formula  system  theory  Al-O distance (bond that the reaction forms) [Å]  Al-O Mayer bond order (bond that the reaction forms)
transition state of the gas-phase ligand exchange Pt(acac)2 + Al(CH3)2Cl → Pt(acac)Cl + Al(acac)(CH3)2  singlet path, step 1 of 2; acac: acetylacetonate  ωB97X-D3(BJ)  1.87  0.57